{"compound": "alpha-GaN", "system": "F_N-Li_Ga, charge +1, spin 1/2, about Cs symmetry, nucleus: Ga with 4 N at 1.93 to 1.94 Å, 1.94 Å from the atom with the most spin", "method": "DD-PBE0 on HSE06 geometries", "nuclear quadrupole coupling constant (NQCC) of gallium-69 [MHz]": 7.81, "Voronoi atomic spin population ρ [electrons]": -0.003}
{"compound": "β-Ga2O3", "space_group": "C2/m", "system": "Fe on Ga's site next to N on O's site, charge +1, spin 5/2, on the Ga site with 6 O at a mean 2.00 Å and the O site with 3 Ga at a mean 1.87 Å, about Cs symmetry, nucleus: Ga with 4 O at 1.83 to 1.86 Å, 3.34 Å from the atom with the most spin, mean of 2 alike", "method": "r2SCAN on HSE06 geometries", "nuclear quadrupole coupling constant (NQCC) of gallium-69 [MHz]": 15.4, "Voronoi atomic spin population ρ [electrons]": 0.007}
{"compound": "InGaZnO4", "space_group": "P2/m", "system": "Tc on Ga's site, Ga and Zn ordered in rows, charge +1, spin 3/2, about Cs symmetry, nucleus: Ga with 4 O at 1.88 to 1.91 Å, 3.2 Å from the atom with the most spin", "method": "PBEsol on HSE06 geometries", "nuclear quadrupole coupling constant (NQCC) of gallium-69 [MHz]": -9.35, "Voronoi atomic spin population ρ [electrons]": 0.013}
{"compound": "MgO", "space_group": "Fm3̄m", "system": "Ga_Mg-Hᵢ, charge +1, spin 1/2, about C4v symmetry, nucleus: Ga with 1 H at 1.70 Å and 5 O at 1.85 to 2.12 Å, part of the defect, 1.7 Å from the atom with the most spin", "method": "PBEsol on HSE06 geometries", "remark": "this charge is never the stable one", "nuclear quadrupole coupling constant (NQCC) of gallium-69 [MHz]": -42.8, "Voronoi atomic spin population ρ [electrons]": 0.193}
{"compound": "alpha-Al₂O₃", "space_group": "R3̄c", "system": "C_O-Ga_Al, charge -1, spin 1/2, about C1 symmetry, nucleus: Ga with 1 C at 1.86 Å and 5 O at 1.92 to 2.20 Å, part of the defect, 1.86 Å from the atom with the most spin", "method": "DD-PBE0 on HSE06 geometries", "nuclear quadrupole coupling constant (NQCC) of gallium-69 [MHz]": -59.9, "Voronoi atomic spin population ρ [electrons]": 0.016}
{"compound": "cassiterite (SnO₂)", "system": "Ga_Sn-Hᵢ, charge +1, spin 1/2, about C1 symmetry, nucleus: Ga with 6 O at 1.88 to 2.25 Å, part of the defect, 2.25 Å from the atom with the most spin", "method": "r2SCAN on HSE06 geometries", "nuclear quadrupole coupling constant (NQCC) of gallium-69 [MHz]": 19.3, "Voronoi atomic spin population ρ [electrons]": -0.005}